Computed values

LDA run on ScAlGa₆O₁₂ [P1, No. 1] (remark: doubtful: it includes the strain energy of another functional's geometry) finished: energy of mixing from ScGa3O6 and AlGa3O6 in the Cm structure = 7.238 meV/atom
PBEsol run on (110)-oriented zinc blende tin carbide surface [F4̄3m, No. 216], H-passivated thin film, t = 5.3 Å finished: distance between the film's outermost nuclei other than H = 3.542 Å, shortest distance between two atoms other than H = 2.159 Å
r2SCAN run on (112̄0)-oriented Li₅TlIn surface [R3m, No. 160], 4.6 Å thick (remark: doubtful) finished: density of states within about 0.2 eV of the Fermi level = 0.453 states/eV per atom
WC run on cubic Laves phase HfV₂, neutral vanadium-on-Hf antisite defect, supercell of 24 atoms, under vanadium-rich conditions (remark: doubtful: it includes the strain energy of another functional's geometry) finished: formation energy = 0.67 eV